First-principles data

Within AFQMC on cohesion (against r2SCAN), beta-trisilicon tetranitride is found to have a correction by AFQMC to the cohesive energy of 0.07 eV per atom.